## CrRbTe2O8 in P-3
vdW-DF2 results
remark: doubtful: it relaxed to a cell whose proportions differ from the given one's by over 8%
hole effective mass (harmonic mean over directions): 7.929 m_0
largest on-site spin moment: 2.616 μ_B

## RhCo in Pnma
PBEsol+DMFT results
largest long-lived d-shell local moment in the paramagnetic state: 0.861 μ_B
max. instantaneous d moment: 1.697 μ_B
quasiparticle mass renormalization: 1.980

## Cd6Zn4SeSTe8 in P1, (001) biaxial strain, ε∥ = +1%, ε⊥ = 0
sX-LDA results
calculated Eg^dir: 1.264 eV

## Ti2InYO7 in Imma
PBEsol results
Debye temperature from elastic wave velocities: 566.4 K

## Bi2Ag2CsRb3 in Pm
PET-OMat-S (machine-learned potential) results
K0: 12 GPa

## Ni8CoFe3 in Cmmm, ε_biax = +1.5% in the (001) plane
LDA results
near-Fermi-level density of states (DOS, window half-width ≈ 0.4 eV): 0.914 states/eV per atom
spin polarization near the Fermi level: -56.08 %
largest on-site spin moment: 2.744 μ_B

## tricalcium silicate (Ca3SiO5) in I4/mcm
DD-PBE0 results
calculated Eg^dir: 6.899 eV

## Sn4Pt in Ccce, sheared by +2.25% between the [010] and [001] axes
r2SCAN results
near-Fermi-level density of states (DOS, window half-width ≈ 0.2 eV): 0.282 states/eV per atom
ΔE vs. the undeformed cell: 1.066 meV per atom
shearing stress: 0.561 GPa